First-principles data

- ZrTaFe<sub>2</sub> [P4/mmm, no. 123]: r²SCAN bulk modulus 171 GPa
- ordered In<sub>0.75</sub>Ga<sub>0.25</sub>Sb [I-42m, no. 121]: r2SCAN+rVV10 bulk modulus 48 GPa
- GeTa<sub>2</sub>O<sub>6</sub> [Cc, no. 9]: r²SCAN bulk modulus 124 GPa
- Ti<sub>5</sub>CoZn<sub>4</sub> [P4/mmm, no. 123]: r²SCAN bulk modulus 122 GPa
- HfPd [Cmcm, no. 63]: r²SCAN bulk modulus 160 GPa
- K<sub>2</sub>Na(CO<sub>3</sub>)(HCO<sub>3</sub>)·2H<sub>2</sub>O [Pnma, no. 62]: r2SCAN+rVV10 bulk modulus 25 GPa
- ScPdAgZn [F-43m, no. 216]: r²SCAN bulk modulus 116 GPa
- ScCoBi [F-43m, no. 216]: r²SCAN bulk modulus 84 GPa
- SrMg<sub>2</sub>Ag<sub>3</sub> [P6/mmm, no. 191]: r²SCAN bulk modulus 52 GPa
- Ca<sub>2</sub>GdO<sub>3</sub> [P-3m1, no. 164]: r²SCAN bulk modulus 129 GPa
- ZnInGaTe<sub>3</sub>S [P1, no. 1]: r2SCAN+rVV10 bulk modulus 36 GPa
- Ta5W3 [P4/mmm]: r²SCAN bulk modulus 239 GPa
- Rh<sub>3</sub>AgZn<sub>4</sub> [P4/mmm, no. 123]: r²SCAN bulk modulus 172 GPa
- BaAl2P2 [P21/c]: r²SCAN bulk modulus 49 GPa
- Ta<sub>4</sub>NbGeB<sub>2</sub> [I4/mcm, no. 140]: r²SCAN bulk modulus 245 GPa
- C4H8CdF4MoN2O4 [P3221]: r2SCAN+rVV10 bulk modulus 26 GPa
- CaPtInSn [Amm2]: r²SCAN bulk modulus 77 GPa
- Rb<sub>2</sub>SeO<sub>4</sub> [Pnma, no. 62]: r²SCAN bulk modulus 27 GPa
- CaIr2P [I41/amd]: r²SCAN bulk modulus 174 GPa
- Nb<sub>7</sub>Te<sub>12</sub> [C2/m, no. 12]: r2SCAN+rVV10 bulk modulus 48 GPa
- monoclinic Ba₃BiIr₂O₉ [C2/c]: r²SCAN bulk modulus 123 GPa
- MgHgCd<sub>2</sub>S<sub>4</sub> [I-42m, no. 121]: r2SCAN+rVV10 bulk modulus 62 GPa
- BaIrSi [Cmce]: r²SCAN bulk modulus 78 GPa
- Cu<sub>6</sub>Au<sub>5</sub>In [Cmmm, no. 65]: r²SCAN bulk modulus 146 GPa
- Ba4In6Bi7 [Im-3m]: r2SCAN+rVV10 bulk modulus 37 GPa
- Sc5SnSe4 [I4/m]: r²SCAN bulk modulus 80 GPa
- Y<sub>3</sub>Au<sub>2</sub>Ga [P4/mmm, no. 123]: r²SCAN bulk modulus 85 GPa
- C10H16CdN2O4S4 [P-1]: r2SCAN+rVV10 bulk modulus 15 GPa
- B2 SrO: r²SCAN bulk modulus 102 GPa [observed: SrO (rock salt, Fm-3m): bulk modulus = 86.16 GPa (single crystal, 298 K, isothermal, ultrasonic pulse)]
- Heusler TbAu₂In: r²SCAN bulk modulus 103 GPa
- Ca<sub>2</sub>PdSn<sub>6</sub> [Amm2, no. 38]: r²SCAN bulk modulus 48 GPa
- Cr2Ni5Rh2 [C2/m]: r²SCAN bulk modulus 199 GPa